At the HSE level, the (010) surface of LaInO3 (space group P21/m) (4.1 Å film) shows a mean distance to the nearest neighbour of 2.083 Å, a distance between the film's outermost nuclei of 2.399 Å and a shortest distance between two atoms of 2.021 Å.
According to r2SCAN+rVV10, a 2D slab of SnZrO$_3$ (space group R$\bar{3}$) (thickness of 3 layers) has a mean distance to the nearest neighbour of 2.106 Å.
At the HSE level, a (010)-oriented surface of CaMgF$_4$ (space group C2/c) (10.8 Å slab) shows a mean distance to the nearest neighbour of 1.979 Å, a distance between the film's outermost nuclei of 10.12 Å and a shortest distance between two atoms of 1.871 Å.
According to r²SCAN, the (100) surface of Co3PtPd2 (space group C2/m) (5.5 Å film) has a mean distance to the nearest neighbour of 2.523 Å, a distance between the film's outermost nuclei of 3.749 Å and a shortest distance between two atoms of 2.504 Å.
At the HSE level, a (001)-oriented surface of Pb$_2$CdS$_3$ (space group Cmcm) (5.8 Å slab) shows a mean distance to the nearest neighbour of 2.621 Å, a distance between the film's outermost nuclei of 3.391 Å and a shortest distance between two atoms of 2.552 Å.
According to GGA-PBEsol, a (110) thin film of Zr$_3$Fe$_2$Cu (approx. thickness 9 Å, Au instead of the outermost Cu) has a mean distance to the nearest neighbour of 2.614 Å, a height between the outermost atoms of 6.845 Å and a distance from a replaced site to the nearest atom of the rest of the film of 2.793 Å.
At the r²SCAN level, the (010) surface of Al2GaPAs2 (space group Imm2) (11.9 Å film) shows a mean distance to the nearest neighbour of 2.388 Å, a distance between the film's outermost nuclei of 10.37 Å and a shortest distance between two atoms of 2.338 Å.
At the r²SCAN level, the (11-20) surface of In3AlN3P (space group P3m1) (7.1 Å film) shows a mean distance to the nearest neighbour of 2.055 Å, a distance between the film's outermost nuclei of 6.938 Å and a shortest distance between two atoms of 1.786 Å.
According to GGA-PBEsol, a (11$\bar{2}$0) thin film of Ge$_4$C (≈7-Å-thick layer, film plane {110} in the underlying cubic frame, outermost Ge exchanged for Sn) has a mean distance to the nearest neighbour of 2.188 Å, a height between the outermost atoms of 7.324 Å and a distance from a replaced site to the nearest atom of the rest of the film of 2.664 Å.
According to GGA-PBEsol, a (100)-oriented surface of Rb$_2$CuCl$_2$Br$_2$ (space group Cmce) (8.1 Å slab) has a mean distance to the nearest neighbour of 2.635 Å, a distance between the film's outermost nuclei of 5.002 Å and a shortest distance between two atoms of 2.276 Å.
At the r²SCAN level, a (0001)-oriented surface of TaMo$_6$ (space group R$\bar{3}$m) (12.7 Å slab) shows a mean distance to the nearest neighbour of 2.651 Å, a distance between the film's outermost nuclei of 11.46 Å and a shortest distance between two atoms of 2.528 Å.
According to r²SCAN, the (100) surface of Zr2ZnN (space group Cmcm) (4.9 Å film) has a mean distance to the nearest neighbour of 2.284 Å, a distance between the film's outermost nuclei of 3.350 Å and a shortest distance between two atoms of 2.119 Å.